First-principles data

r²SCAN with semicore states run on amorphous Ga2O3, Ga atom (bonded to 6 O at 1.93 to 2.24 Å), defect-free, melt-quenched sample 2 (remark: such values missed their lab check; a learned potential made the glass) finished: ⁷¹Ga quadrupole coupling C_Q (eQV_zz/h) = -10.7 MHz
transition-state theory on optB88-vdW//r²SCAN+rVV10 run on Ru (0001), bare, HfI4 adsorbed on a full inhibitor layer of ethanol (bound by EtOH → C2H5O* + ½ H2; 5.7 per nm²), 1.57 nm² surface unit cell (remark: not checked against measurements; it binds more strongly between the inhibitors; rates may be too high at low temperature; with estimated vibrations) finished: log10 of the rate constant for non-dissociative desorption in s⁻¹ at 150 °C = 10.6, log10 of the rate constant for non-dissociative desorption in s⁻¹ at 250 °C = 12.0, log10 of the rate constant for non-dissociative desorption in s⁻¹ at 350 °C = 12.9
DFT-PBEsol run on anatase cell of 8 TiO2 units in which aluminum replaces 2 of the titanium atoms and 1 oxygen atom is missing, most stable of the configurations tested, unstressed P-1 structure, axes as in ideal anatase with a ≤ b (remark: the same calculation in PBEsol on the r2SCAN+rVV10 structure missed its lab check; the anatase cell is partly reconstructed; a lower form of the anatase cell exists) finished: high-frequency dielectric constant along a = 5.44, high-frequency dielectric constant along b = 5.45, high-frequency relative permittivity parallel to the c axis = 5.52
r²SCAN+rVV10 run on bare NiSi(010), in the setting Pnma, whose b is the shortest axis, HfCl4 adsorbed on a full inhibitor layer of butanethiol (bound by BuSH → C4H9S* + H*; 4.4 per nm²), less one molecule per cell,, 1.13 nm² cell (remark: not checked against measurements; includes a rearrangement of the surface; the reference layer relaxed to a lower form; the slab has a lower form) finished: energy change on adsorption of the intact molecule (negative if bound) = -1.40 eV
transition-state theory on r²SCAN+rVV10 run on chlorinated monoclinic HfO2(-111) surface with 2.3 terminal and 6.9 bridging Cl atoms per nm², MoCl5 adsorbed, 1.31 nm² surface unit cell (remark: not checked against measurements; includes the strain of a crowded layer) finished: E_a(molecular desorption, 250 °C) in the Arrhenius rate law = 0.46 eV, log₁₀ of the Arrhenius prefactor for desorption of the intact molecule, in s⁻¹, at 250 °C = 17.2, log10 of the rate constant for non-dissociative desorption in s⁻¹ at 150 °C = 11.6, log10 of the rate constant for non-dissociative desorption in s⁻¹ at 250 °C = 12.7
ωB97M-V//ωB97X-D3(BJ) run on gaseous TaCl3(OH), name: trichloro(hydroxo)tantalum (remark: not checked against measurements) finished: vertical ionization energy = 7.58 eV, IE_ad = 6.79 eV, vertical electron affinity EA_v = 0.94 eV
HSE06-D3(BJ)//r²SCAN+rVV10 run on unmodified (-111) face of monoclinic-phase ZrO2, reaction Zr* + SiBr4(g) → [1 Si in Zr's place]* + ZrBr4(g) at a top Zr atom (originally bonded to 6 O), surface unit cell of 1.33 nm² (remark: not checked against measurements) finished: reaction energy of the conversion = 0.89 eV
dielectric-dependent range-separated hybrid r²SCAN run on Se_i within the layer of freestanding monolayer WSe2 (2H phase) under a biaxial compressive strain of 2% (remark: the same atoms are lower as another defect; such values missed their lab check) finished: (2+/+) thermodynamic transition level above the valence band edge = 0.21 eV, (2+/+) thermodynamic transition level below the conduction band edge = 2.46 eV, ε(+2/+1) vs. vacuum = -5.49 eV, (+/0) thermodynamic transition level above the valence band edge = 1.09 eV, (+/0) thermodynamic transition level below the conduction band edge = 1.58 eV, ε(+1/0) vs. vacuum = -4.61 eV
PBEsol ΔSCF on r²SCAN+rVV10 geometries run on bare (111)-oriented rhodium surface, S atom (in C4H4S; bonded to C, and to 2 Rh of the surface) of reacted thiophene (rearranged), adsorbed at a surface density of 1.01 × 10¹⁴ per cm² (remark: not checked against measurements; other products may be lower) finished: core-level S 2p3/2 binding-energy shift (relative to S bonded to 2 C in gaseous thiophene, after adding the adsorbate-free surface's work function) = -2.10 eV
DD-PBE0 on HSE06 geometries run on bixbyite diindium trioxide, nitrogen atom occupying an oxygen lattice site neighboring a germanium atom occupying an indium lattice site (NO–GeIn), charge +3, spin 1/2, on the In site with 6 O at a mean 2.19 Å, about C1 symmetry, nucleus: In with 6 O at 2.11 to 2.30 Å, 3.21 Å from the atom with the most spin finished: indium-115 quadrupole coupling constant eQV_zz/h = 176 MHz, spin density integrated over the atom's Voronoi cell = 0.009 electrons
DFT-HSE06 run on tungsten atom replacing molybdenum next to a missing selenium atom in a free-standing 2H-MoSe2 monolayer (remark: such values missed their lab check) finished: (0/-) thermodynamic transition level above the valence band edge = 1.48 eV, (0/-) thermodynamic transition level below the conduction band edge = 0.50 eV, ε(0/-1) vs. vacuum = -4.25 eV
r²SCAN with HSE06 band edges run on rhombohedral yttrium oxide fluoride (R-3m), tantalum in an interstitial position (Ta_i) (remark: a lower state may be missing; a further charge may be stable) finished: highest stable charge state = 5 e, minimum stable charge state = 0.00 e
ωB97M-V//ωB97X-D3(BJ) run on gas-phase dissociative electron attachment e⁻ + GeCl3(OEt) → GeCl3 + OEt⁻ (remark: not checked against measurements) finished: E_th (thermochemical, 0 K) = 2.03 eV
PBE0-D3(BJ)//ωB97X-D3(BJ) run on reaction TiH2F2(g) + e⁻ → TiHF2⁺(g) + H⁻(g) + e⁻ (remark: not checked against measurements) finished: E_th (thermochemical, 0 K) = 10.68 eV
r²SCAN+rVV10 run on polar orthorhombic (Pca21) Hf0.5Zr0.5O2 with uncompensated vacancies on 3.12% of the O sites, stress-free, one quasi-random Hf16Zr16O62 cell, uniform polarization reversal with oxygen crossing the cation planes, through Pbcm finished: mean anion–cation relative displacement = 0.693 angstrom, anion effective charge Z_eff averaged over its displacement = -2.03 e
r²SCAN+rVV10//rev-vdW-DF2 run on the reaction CHCHCHCHCC* → CCHCHCHCC* + H* on Mo(111) (remark: not checked against measurements) finished: reaction energy with each species adsorbed separately = -0.65 eV
binary-encounter-Bethe (BEB) theory on Hartree-Fock orbitals with an ωB97M-V threshold run on gaseous AlMe(NEtMe), name: (ethylmethylamido)(methyl)aluminium (remark: not checked against measurements) finished: σ_ion (total, electron impact, 8 eV) = 0.261 Å², σ_ion (total, electron impact, 10 eV) = 0.832 Å², σ_ion (total, electron impact, 12 eV) = 1.55 Å², σ_ion (total, electron impact, 15 eV) = 3.06 Å², σ_ion (total, electron impact, 20 eV) = 6.76 Å², σ_ion (total, electron impact, 30 eV) = 11.9 Å²
ωB97X-D3(BJ) run on gaseous WF2(NH2)⁺, triplet, cation of: amidodifluorotungsten (remark: a ground state's spin is unsure) finished: W–F interatomic distance (central atom to ligand) = 1.810 angstrom, internuclear separation R(W–N) = 1.869 angstrom, F-W-F bond angle = 139 °, ∠F–W–N = 110 °
r²SCAN-D4//ωB97X-D3(BJ) run on gas-phase ion-pair formation e⁻ + SeMe(SH) → Se(SH)⁻ + CH3⁺ + e⁻ (remark: not checked against measurements) finished: E_th (thermochemical, 0 K) = 10.46 eV
rev-vdW-DF2//r²SCAN+rVV10 run on 4H-SiC(0001) (rest of the surface covered with H), reaction CH3* + H* → CH2* + H2(g) (elimination from an adsorbed fragment; the group's H leaves with the other site's H, and its C atom bonds to that site) at two neighbouring top atoms (Si-CH3 and Si-H), 0.98 nm² surface cell (remark: not checked against measurements) finished: reaction barrier = 3.63 eV, reverse activation barrier E_a,r with respect to the adsorbed products = 1.22 eV
DFT (LDA) run on layered hexagonal AlN co-doped with 16.7 cat% Mg and 16.7 cat% Hf, held flat, zero external stress, random alloy modelled by one Al32Mg8Hf8N48 SQS (remark: not checked against measurements) finished: relative energy with respect to the wurtzite phase = 55.6 meV per formula unit
ωB97X-D3(BJ) run on gaseous ZrHCl⁺, doublet, cation of: chlorohydridozirconium finished: ω_1 (harmonic, 3 modes in ascending order) = 353 cm⁻¹, ω_2 (harmonic, 3 modes in ascending order) = 499 cm⁻¹, ω_3 (harmonic, 3 modes in ascending order) = 1839 cm⁻¹
r²SCAN + T-matrix and Boltzmann transport run on α-aluminum(III) oxide, nickel atom occupying an aluminum lattice site (NiAl), charge state +1, free-carrier scattering neglected, defect concentration 1 × 10²⁰ cm⁻³, directionally averaged (remark: this method missed its lab check on dopants that give free carriers; the defect's scattering is probably a little low) finished: κ_lat at 300 K with the defect modeled as a pure force-constant perturbation = 37.6 W/mK
DFT (LDA) run on Ga-doped rutile TiO2 with 2 Ga replacing Ti and 1 O vacancy per 16 formula units, most stable configuration found, cell and ions fully relaxed, Cm symmetry, ideal rutile axes (a ≤ b) (remark: not checked against measurements; functionals disagree on how polar it is; undoped rutile TiO2 comes out much too soft; includes local shifts around the defects) finished: mean polar off-centring of titanium along the a axis = 0.014 angstrom, average polar shift of Ti in the b direction = 0.014 angstrom, average c-axis polar displacement of titanium atoms = 0.025 angstrom